CF3 on H-precovered Ru(0001) at one monolayer, H in fcc hollows, coverage 0.99 per nm², intact
functional: r2SCAN+rVV10
remark: not checked against measurements; at best metastable, as a reacted form is lower in r2SCAN+rVV10
adsorption energy (negative if bound): -1.44 eV

H2S on fluorinated alpha-Al2O3(0001) with 15.3 bridge-bonded F per nm², coverage 0.73 per nm², intact
functional: HSE06-D3//r2SCAN+rVV10
remark: not checked against measurements
adsorption energy (negative if bound): -0.20 eV

Ru(EtCp)2 adsorbed on Al-terminated RuAl(100)
functional: optB88-vdW//rev-vdW-DF2
remark: the same calculation in rev-vdW-DF2 missed its lab check
adsorption energy (negative if bound): -0.88 eV
formation energy (against Ru(s), CH4(g) and H2(g)): 13.23 eV

octafluorocyclobutane adsorbed on amorphous SiO2 with 4.1 OH per nm², coverage 0.69 per nm², intact
functional: r2SCAN+rVV10
remark: this method missed its lab check; one small patch, and a learned potential made the glass; the surface is metastable, as it has a lower form
adsorption energy (negative if bound): -0.62 eV

SiCl4 adsorbed on Si(111) with monolayer CH3 termination of the top Si atoms, coverage 0.87 per nm², intact
functional: CCSD(T)-corrected RPA+rSE//r2SCAN+rVV10
remark: not checked against measurements
adsorption energy (negative if bound): -0.29 eV

Si2H6 adsorbed on 4H-SiC(0001), with one OH on each top Si atom, coverage 1.02 per nm², intact
functional: ωB97M-V//r2SCAN+rVV10
remark: not checked against measurements; an idealized termination
adsorption energy (negative if bound): -0.33 eV

HBr precursor or reactant on a fluorinated monoclinic ZrO2(-111) surface with 18.0 fluorine atoms per nm², coverage 0.75 per nm², intact
functional: rev-vdW-DF2//r2SCAN+rVV10
remark: not checked against measurements; the surface is metastable, as it has a lower form
adsorption energy (negative if bound): -0.27 eV

acetylacetone (enol) adsorbed on fluorinated monoclinic HfO2(001), with 7.6 bridging F per nm², coverage 0.95 per nm², intact
functional: RPA@PBEsol//r2SCAN+rVV10
remark: not checked against measurements; one of several forms of this termination; the surface is metastable, as it has a lower form
adsorption energy (negative if bound): -1.38 eV

C2H4 adsorbed on Cu(111)
functional: RPBE//rev-vdW-DF2
remark: the same calculation in rev-vdW-DF2 missed its lab check
adsorption energy (negative if bound): 0.23 eV
formation energy (against CH4(g) and H2(g)): 2.65 eV

MeOH adsorbed on fluorinated rutile TiO2(110), with 5.2 terminal F and 5.2 bridging F per nm², coverage 0.87 per nm², intact
functional: r2SCAN+rVV10
remark: not checked against measurements; depends on the slab's thickness; the surface is metastable, as it has a lower form
adsorption energy (negative if bound): -0.60 eV

N2/β-Si3N4(0001) with 6.0 OH and 6.0 NH per nm², coverage 0.67 per nm², intact
functional: HSE06-D3//r2SCAN+rVV10
remark: not checked against measurements; the surface is metastable, as it has a lower form
adsorption energy (negative if bound): -0.16 eV

H2(ads) on clean Co(0001), coverage 1.19 per nm², intact
functional: RPBE
remark: the same calculation in r2SCAN+rVV10 missed its lab check; partly dissociated, with a bond stretched by over 18%; at best metastable, as a reacted form is lower in r2SCAN+rVV10
adsorption energy (negative if bound): -0.04 eV

CO2 on Mo(110) with 10.7 preadsorbed CO per nm², 1.12 nm² cell
functional: RPBE//rev-vdW-DF2
remark: the same calculation in rev-vdW-DF2 missed its lab check on clean surfaces
adsorption energy (negative if bound): 0.05 eV